DFT results

orthorhombic ordered Cd0.25Zn0.75Se in #31 (temperature: 600, bands: hse06, carriers: holes, doping: 19) was studied in strained cells' stresses (r2SCAN), where its AMSET input longitudinal modulus equals 94 GPa.
Within strained cells' stresses (r2SCAN), triclinic Cu2ZnGeTe2S2 in #1 (temperature: 300, bands: hse06, carriers: electrons, doping: 19) is found to have an AMSET input longitudinal modulus of 108 GPa.
inverse spinel Zn2SnO4 in #74 was studied in strained cells' stresses (r2SCAN+rVV10), where its AMSET input longitudinal modulus equals 255 GPa.
Within strained cells' stresses (r2SCAN+rVV10), B1 BaTe is found to have an AMSET input longitudinal modulus of 57 GPa.
Within strained cells' stresses (r2SCAN+rVV10), rhombohedral PbSb2Te4 in #166 (temperature: 600, bands: hse06, carriers: electrons, doping: 19) is found to have an AMSET input longitudinal modulus of 62 GPa.
Within strained cells' stresses (r2SCAN), orthorhombic MgHg2Se3 in #44 (temperature: 900, bands: hse06, carriers: electrons, doping: 19) is found to have an AMSET input longitudinal modulus of 69 GPa.
monoclinic NaSbI4 in #13 (temperature: 600, bands: hse06, carriers: holes, doping: 19) was studied in strained cells' stresses (r2SCAN+rVV10), where its AMSET input longitudinal modulus equals 20 GPa.
orthorhombic InS was studied in strained cells' stresses (r2SCAN+rVV10), where its AMSET input longitudinal modulus equals 63 GPa.
Within strained cells' stresses (r2SCAN), monoclinic BiRuTe in #14 is found to have an AMSET input longitudinal modulus of 199 GPa.
orthorhombic ordered Mg0.75Cd0.25O in #31 was studied in strained cells' stresses (r2SCAN), where its AMSET input longitudinal modulus equals 176 GPa.
tetragonal Ag2MgGeSe4 in #82 was studied in strained cells' stresses (r2SCAN+rVV10), where its AMSET input longitudinal modulus equals 69 GPa.
Tl2BiSbTe4 in P2/m was studied in strained cells' stresses (r2SCAN+rVV10), where its AMSET input longitudinal modulus equals 63 GPa.
tetragonal Cu2MgSiTe4 in #121 (temperature: 300, bands: hse06, carriers: electrons, doping: 19) was studied in strained cells' stresses (r2SCAN), where its AMSET input longitudinal modulus equals 83 GPa.
Within strained cells' stresses (r2SCAN), Li2SnS3 in C2/c is found to have an AMSET input longitudinal modulus of 90 GPa.
BiS2 in C2/m was studied in strained cells' stresses (r2SCAN+rVV10), where its AMSET input longitudinal modulus equals 66 GPa.
Within strained cells' stresses (r2SCAN+rVV10), Bi3AlS6 in Cmc21 is found to have an AMSET input longitudinal modulus of 88 GPa.